Calculated properties

WMoSe2Te2 (space group P-6m2) / LDA / conduction-band effective mass 0.70 m₀
Cd2SSe (space group P3m1) / MACE-MPA-0 (machine-learned potential) (remark: without LO-TO splitting) / maximum zone-center phonon frequency (no LO-TO splitting) 239 cm^-1